Computed values

Formula  Symmetry  Case  Theory  Remark  Result
OH-covered monoclinic HfO2(-111) (2.3 terminal OH nm⁻², 2.3 bridging OH nm⁻²)  -  band of the bend of OH bonded to two Hf (the lower in wavenumber of 2 such; one mode per cell) at the reacting site before the step O-H* + AlMe3 → O-AlMe2* + CH4, 1.3 nm² supercell  rev-vdW-DF2  such values missed their lab check in r2SCAN+rVV10  harmonic wavenumber 947 cm-1
the reaction AlH(N(CH3)2)* → AlH* + N(CH3)2* on Al-terminated D023-ZrAl3(110)  -  -  harmonic transition-state theory on optB88-vdW//rev-vdW-DF2  the same calculation in rev-vdW-DF2 missed its lab check on barriers  log10 of the forward rate constant in s⁻¹ (200 °C) 5.4; log10 of the forward rate constant in s⁻¹ (300 °C) 6.9; log10 of the forward rate constant in s⁻¹ (400 °C) 7.9; log10 of the backward rate constant in s⁻¹ (300 °C, per site at unit coverages) 6.5
P42/nmc tetragonal Hf0.75Zr0.25O2 containing 6.25% titanium on the metal sites  -  zero pressure, one Hf23Zr7Ti2O64 SQS  LDA  not checked against measurements  shortest edge of the pseudocubic cell 5.006 Å; middle edge of the pseudocubic cell 5.007 Å; longest edge of the pseudocubic cell 5.118 Å
the reaction H2* → 2 H* on Rh(111) precovered with 4.0 CHC per nm²  -  1.01 nm² cell  harmonic transition-state theory on r²SCAN+rVV10//rev-vdW-DF2  the same calculation in rev-vdW-DF2 missed its lab check on clean surfaces' barriers; the surface itself rearranges; an adsorbed state may be short-lived; the slab's lower magnetic state isn't used  log10 of the forward rate constant in s⁻¹ (200 °C) 13.0; log10 of the forward rate constant in s⁻¹ (300 °C) 13.1; log10 of the forward rate constant in s⁻¹ (400 °C) 13.1
(101) face of alpha-cristobalite SiO2 carrying 4.9 hydroxyls per square nanometre as single silanols  -  N atom (in C2H7NSSb; bonded to 2 C and Sb; accepting an H bond from O) of the adsorbed product of the step O-Sb(NMe2)2* + H2S → O-Sb(NMe2)(SH)* + HNMe2 (earlier: Sb(NMe2)3 binds at O-H and loses NMe2 as HNMe2), adsorbed at an areal density of 0.61/nm²  PBEsol ΔSCF on r²SCAN+rVV10 geometries  its lab check passed, but had no case like this; the product may have lower forms; less sure, as electrons probably drifted into a level that the hole pulls down  core-level N 1s binding energy (from the vacuum level of the adsorbate-free surface, calibrated to one measured line) 404.53 eV
interstitial H near the interface of Al2O3 on In-terminated InP(001)  -  1.7 Å into the InP from interface 2, the lower cation-terminated (001) face of InP against Al2O3, bonded to 1 P at charge +1, bonded to 1 P at charge -1  HSE06  one site in one model; one charge is only metastable; this method missed its lab check; includes rebonding  vertical level above valence band of InP (charge 0 to +1) 0.98 eV; relaxation energy after the vertical transition (charge 0 to +1) 0.54 eV; mass-weighted displacement ΔQ between the charge states (+1/0) 6.1 amu^½ Å
homogeneous gas-phase protolytic reaction between RhClI2 and HI producing RhI3 and HCl  -  -  ωB97X-D3(BJ)  a ground state's spin is unsure  Rh-Cl distance (reacting bond in the first reactant) 2.16 Å; Rh-Cl Mayer bond order (reacting bond in the first reactant) 1.10; Hirshfeld charge on the Rh in the first reactant 0.32 e
In3AlAs4  P-43m  rhenium dopant on an indium site (Re_In), chemically ordered alloy  HSE06  -  zero phonon line (hole capture at charge 0) 0.54 eV; relaxation energy (hole capture at charge 0) 0.08 eV; emission peak if radiative (hole capture at charge 0) 0.47 eV; emission width at 300 K (hole capture at charge 0) 0.15 eV
a shorted capacitor of polar (Pca21) HfO2 (001) between Ti-ended TiN(111) electrodes  -  8 cation planes thick, rock-salt TiN strained to fit the film, abrupt single-domain model, polarization counted from cubic fluorite, with 1/2 F added for each outermost cation at its top interface, polarized away from the top interface  LDA on r²SCAN+rVV10 geometries  not checked against measurements; includes any change in the interface's reconstruction  energy change from the stoichiometric interface (relative to F2 at 0 K, uncorrected) -4.78 eV per F added
β-Si3N4  -  iridium dopant on a silicon site (Ir_Si), charge -1, spin 1, about Cs symmetry, nucleus: Si with 4 N at 1.66 to 1.76 Å, 2.98 Å from the atom with the most spin, mean of 2 alike  DD-PBE0 on HSE06 geometries  the ground state is unsure; the isotropic part lacks core polarization  isotropic ²⁹Si hyperfine coupling a -7.87 MHz; axial ²⁹Si hyperfine coupling b (A∥ = a + 2b) 0.65 MHz
MgO  -  vacancy–scandium complex (V_O–Sc_Mg), ground-state configuration in each charge state  r²SCAN  not checked against measurements  lowest principal value of the elastic dipole (positive if it expands the crystal) (charge +1, Fermi level at the valence band top) 6.4 eV; middle principal value of the elastic dipole (positive if it expands the crystal) (charge +1, Fermi level at the valence band top) 6.4 eV; highest principal value of the elastic dipole (positive if it expands the crystal) (charge +1, Fermi level at the valence band top) 7.1 eV
NbN  P-6m2  iridium in an interstitial position (Ir_i)  RPBE on r²SCAN geometries  not checked against measurements  solution energy (against bulk Ir) 10.67 eV